- ordered W₀.₅Mo₀.₅Si₂ (P4/mmm), (110) surface, film 6.8 angstroms in thickness: r²SCAN density of states within about 0.2 eV of the Fermi level 0.588 states/eV per atom
- Al₂NiCo (Pmc2₁), (010) surface, film 9.8 angstroms in thickness: revPBE density of states within about 0.2 eV of the Fermi level 0.534 states/eV per atom
- L10 FeNi (P4/mmm), (110) surface, film 10.5 angstroms in thickness: GGA-PBEsol density of states within about 0.2 eV of the Fermi level 0.869 states/eV per atom, largest spin moment on one atom 2.922 μB
- costibite (CoSbS), (100) surface, film 8.9 angstroms in thickness: GGA-PBEsol density of states within about 0.2 eV of the Fermi level 0.694 states/eV per atom
- PbPd₂Y₂ (P4/mbm), (100) surface, film 7.7 angstroms in thickness: r²SCAN (remark: doubtful) density of states within about 0.2 eV of the Fermi level 0.616 states/eV per atom
- NiPdFeMn (P4mm), (110) surface, film 7.6 angstroms in thickness: PW91 density of states within about 0.2 eV of the Fermi level 0.727 states/eV per atom, spin polarisation near the Fermi level -48.27 %, largest spin moment on one atom 4.232 μB
- monoclinic CoGe (C2/m): r²SCAN density of states within about 0.2 eV of the Fermi level 0.483 states/eV per atom
- auricupride (Cu₃Au), (111) surface, film 8.6 angstroms in thickness: revPBE density of states within about 0.2 eV of the Fermi level 0.285 states/eV per atom